Simulation summary

We ran PET-MAD-S 1.6 (machine-learned potential) on ZrMoSi2C4 in P3m1 (P3m1 order with 10% unlike pairs) and found that its energy relative to the P3m1 order with 40% unlike pairs is -89.00 meV/atom.

When TaNb2SiC4 in P3m1 (P3m1 order with 10% unlike pairs) is calculated with SevenNet-l3i5 (machine-learned potential), the energy relative to the P3m1 order with 40% unlike pairs is -5.807 meV/atom.